Within r2SCAN+SOC, a (10-10)-oriented hexagonal Ca6GePd2 surface in P-62m (film thickness 20.1 Å) (remark: doubtful: it includes the strain energy of another functional's geometry) is found to have a surface energy of 0.58 J/m². Within HSE06, Se_P in tetragonal LaPPd5 in P4/mmm (1 in every 4 substituted) is found to have a density of states within about 0.4 eV of the Fermi level of 0.306 states/eV per atom.